HSE06 on r2SCAN geometries run on CdTe (F-43m) with I replacing 3.12% of the Te atoms (4.5×10²⁰ cm⁻³), neutral dopants in a periodic supercell, lattice constants fixed at the undoped r2SCAN+rVV10 values, without SOC (remark: not checked against measurements) finished: EV(doped) − EV(undoped) with the host cores aligned = -0.060 eV, Bloch spectral weight of the VB edge = 98 %, I character at the top of the valence band = 0.8 %, host-core-aligned shift of the conduction band minimum (CBM) with doping = -0.090 eV, conduction-band-edge spectral weight after doping = 100 %, fraction of the conduction band edge state on iodine = 1.0 %
TASK on r2SCAN+rVV10 geometries run on ruthenium-doped 2H-MoTe2 (P63/mmc) at a doping level of 5.4×10²⁰ atoms/cm³ (4.17% Mo-site substitution), bulk layered host, neutral dopants in periodic supercell geometry, lattice held at undoped r2SCAN+rVV10 values, site sym. mm2, w/o SOC (remark: not checked against measurements; another form is close in energy, and other methods may prefer it) finished: EV(doped) − EV(undoped) with the host cores aligned = -0.061 eV, Bloch spectral weight of the VB edge = 88 %, Ru character at the top of the valence band = 3.1 %, host-core-aligned shift of the conduction band minimum (CBM) with doping = -0.029 eV, conduction-band-edge spectral weight after doping = 55 %, fraction of the conduction band edge state on ruthenium = 3.5 %
r2SCAN meta-GGA run on AlSb (F-43m) with Mg on 1.56% of the Al sites (2.7×10²⁰ cm⁻³), periodic array of neutral dopants, at the undoped r2SCAN+rVV10 lattice, no spin-orbit coupling (remark: not checked against measurements) finished: EV(doped) − EV(undoped) with the host cores aligned = 0.044 eV, Bloch spectral weight of the VB edge = 95 %, Mg character at the top of the valence band = 0.3 %, host-core-aligned shift of the conduction band minimum (CBM) with doping = 0.022 eV, conduction-band-edge spectral weight after doping = 99 %, fraction of the conduction band edge state on magnesium = 0.1 %
LAK on r2SCAN geometries run on InSb (F-43m) with N on 1.56% of the Sb sites (2.3×10²⁰ cm⁻³), periodic array of neutral dopants, at the undoped r2SCAN+rVV10 lattice, no spin-orbit coupling (remark: not checked against measurements; the doped cell's gap is inverted; the doped cell is a semimetal) finished: EV(doped) − EV(undoped) with the host cores aligned = -0.015 eV, Bloch spectral weight of the VB edge = 96 %, N character at the top of the valence band = 0.4 %, host-core-aligned shift of the conduction band minimum (CBM) with doping = -0.436 eV, conduction-band-edge spectral weight after doping = 53 %, fraction of the conduction band edge state on nitrogen = 3.5 %
TASK on r2SCAN geometries run on GaSb (F-43m) with 6.25% of the Sb atoms replaced by Te (1.1×10²¹ cm⁻³), neutral dopants in a periodic supercell, lattice constants fixed at the undoped r2SCAN+rVV10 values, without SOC (remark: not checked against measurements) finished: EV(doped) − EV(undoped) with the host cores aligned = -0.136 eV, Bloch spectral weight of the VB edge = 98 %, Te character at the top of the valence band = 3.4 %, host-core-aligned shift of the conduction band minimum (CBM) with doping = -0.163 eV, conduction-band-edge spectral weight after doping = 98 %, fraction of the conduction band edge state on tellurium = 3.0 %
LAK on r2SCAN geometries run on P6_3mc GaN with a substitutional F_N concentration of 6.1×10²⁰ cm⁻³ (1.39% of N sites), periodic array of neutral dopants, undoped r2SCAN lattice, site symmetry m, no SOC (remark: not checked against measurements; another form is close in energy, and other methods may prefer it) finished: EV(doped) − EV(undoped) with the host cores aligned = -0.038 eV, Bloch spectral weight of the VB edge = 95 %, F character at the top of the valence band = 0.1 %, host-core-aligned shift of the conduction band minimum (CBM) with doping = 0.161 eV, conduction-band-edge spectral weight after doping = 85 %, fraction of the conduction band edge state on fluorine = 0.6 %
LAK on r2SCAN geometries run on 4H polytype of SiC (P6₃mc) in which selenium occupies 1.56% of the silicon sites (7.6×10²⁰ dopants per cm³), ordered neutral k-site dopants, 4 C neighbors, undoped-host lattice (r2SCAN), site sym. 3m, w/o SOC (remark: not checked against measurements; another form is close in energy, and other methods may prefer it) finished: EV(doped) − EV(undoped) with the host cores aligned = -0.024 eV, Bloch spectral weight of the VB edge = 99 %, Se character at the top of the valence band = 0.3 %, host-core-aligned shift of the conduction band minimum (CBM) with doping = -0.142 eV, conduction-band-edge spectral weight after doping = 73 %, fraction of the conduction band edge state on selenium = 13 %
TASK on r2SCAN geometries run on InGaZnO4 (space group R3m) with 6.25% La substitution on the Zn sublattice (7.7×10²⁰ cm⁻³), non-SOC calculation, crystal with distinct Ga and Zn layers, ordered array of charge-neutral dopants, undoped lattice constants from r2SCAN (remark: not checked against measurements) finished: EV(doped) − EV(undoped) with the host cores aligned = -0.084 eV, Bloch spectral weight of the VB edge = 86 %, La character at the top of the valence band = 0.1 %, host-core-aligned shift of the conduction band minimum (CBM) with doping = -0.008 eV, conduction-band-edge spectral weight after doping = 97 %, fraction of the conduction band edge state on lanthanum = 0.5 %
TASK on r2SCAN+rVV10 geometries run on γ-InSe (R3m) with Br on 6.25% of the Se sites (1.1×10²¹ cm⁻³), bulk layered crystal, periodic array of neutral dopants, site beside 3 In (in its layer's upper half, along z), at the undoped r2SCAN+rVV10 lattice, site symmetry 3m, no spin-orbit coupling (remark: not checked against measurements; another form is close in energy, and other methods may prefer it; its carriers are neither clearly free nor bound) finished: EV(doped) − EV(undoped) with the host cores aligned = -0.107 eV, Bloch spectral weight of the VB edge = 96 %, Br character at the top of the valence band = 1.7 %, minority-minus-majority spin splitting of the valence band maximum (VBM) = 0.030 eV, host-core-aligned shift of the conduction band minimum (CBM) with doping = -0.040 eV, conduction-band-edge spectral weight after doping = 79 %
TASK on r2SCAN geometries run on Zn2SnO4 (P4122) with 12.5% Ta substitution for Sn (1.5×10²¹ cm⁻³), periodically repeated neutral dopants, lattice constants fixed at the undoped r2SCAN values, no SOC (remark: not checked against measurements) finished: EV(doped) − EV(undoped) with the host cores aligned = -0.083 eV, Bloch spectral weight of the VB edge = 97 %, Ta character at the top of the valence band = 0.1 %, host-core-aligned shift of the conduction band minimum (CBM) with doping = 0.046 eV, conduction-band-edge spectral weight after doping = 96 %, fraction of the conduction band edge state on tantalum = 1.1 %
TASK on r2SCAN geometries run on InSb (F-43m) with Se replacing 6.25% of the Sb atoms (9.0×10²⁰ cm⁻³), neutral dopants in a periodic supercell, lattice constants fixed at the undoped r2SCAN+rVV10 values, without SOC (remark: not checked against measurements) finished: EV(doped) − EV(undoped) with the host cores aligned = -0.141 eV, Bloch spectral weight of the VB edge = 94 %, Se character at the top of the valence band = 2.0 %, host-core-aligned shift of the conduction band minimum (CBM) with doping = -0.294 eV, conduction-band-edge spectral weight after doping = 93 %, fraction of the conduction band edge state on selenium = 2.8 %
r2SCAN on r2SCAN+rVV10 geometries run on 2H-MoTe2 (P63/mmc) with N on 6.25% of the Te sites (1.6×10²¹ cm⁻³), bulk layered crystal, periodic array of neutral dopants, at the undoped r2SCAN+rVV10 lattice, no spin-orbit coupling (remark: not checked against measurements) finished: EV(doped) − EV(undoped) with the host cores aligned = -0.307 eV, Bloch spectral weight of the VB edge = 63 %, N character at the top of the valence band = 2.1 %, host-core-aligned shift of the conduction band minimum (CBM) with doping = 0.178 eV, conduction-band-edge spectral weight after doping = 73 %, fraction of the conduction band edge state on nitrogen = 0.4 %
LAK on r2SCAN geometries run on F-substituted α-Ga2O3 (R-3c) ([F] = 2.6×10²¹ cm⁻³, 4.17% of O sites), periodically repeated neutral dopants, lattice constants fixed at the undoped r2SCAN values, no SOC (remark: not checked against measurements) finished: EV(doped) − EV(undoped) with the host cores aligned = -0.076 eV, Bloch spectral weight of the VB edge = 91 %, F character at the top of the valence band = 0.2 %, host-core-aligned shift of the conduction band minimum (CBM) with doping = -0.206 eV, conduction-band-edge spectral weight after doping = 99 %, fraction of the conduction band edge state on fluorine = 1.0 %
HSE06 on r2SCAN geometries run on InP (F-43m) with Y replacing 3.12% of the In atoms (6.1×10²⁰ cm⁻³), neutral dopants in a periodic supercell, lattice constants fixed at the undoped r2SCAN+rVV10 values, without SOC (remark: not checked against measurements) finished: EV(doped) − EV(undoped) with the host cores aligned = -0.062 eV, Bloch spectral weight of the VB edge = 97 %, Y character at the top of the valence band = 1.9 %, host-core-aligned shift of the conduction band minimum (CBM) with doping = 0.055 eV, conduction-band-edge spectral weight after doping = 95 %, fraction of the conduction band edge state on yttrium = 0.3 %
TASK on r2SCAN geometries run on Zn2SnO4 (P4122) with Zr on 12.5% of the Sn sites (1.5×10²¹ cm⁻³), periodic array of neutral dopants, at the undoped r2SCAN lattice, no spin-orbit coupling (remark: not checked against measurements) finished: EV(doped) − EV(undoped) with the host cores aligned = -0.014 eV, Bloch spectral weight of the VB edge = 99 %, Zr character at the top of the valence band = 0.1 %, host-core-aligned shift of the conduction band minimum (CBM) with doping = 0.176 eV, conduction-band-edge spectral weight after doping = 94 %, fraction of the conduction band edge state on zirconium = 0.6 %
r2SCAN meta-GGA run on InAlP2, P-4m2 phase, with 1.56% of P replaced by Ge (3.4 × 10^20 cm^-3), ordered alloy, neutral dopants in a periodic supercell, undoped r2SCAN lattice parameters, without SOC (remark: not checked against measurements) finished: EV(doped) − EV(undoped) with the host cores aligned = 0.052 eV, Bloch spectral weight of the VB edge = 78 %, Ge character at the top of the valence band = 7.5 %, minority-minus-majority spin splitting of the valence band maximum (VBM) = -0.086 eV, host-core-aligned shift of the conduction band minimum (CBM) with doping = 0.010 eV, conduction-band-edge spectral weight after doping = 99 %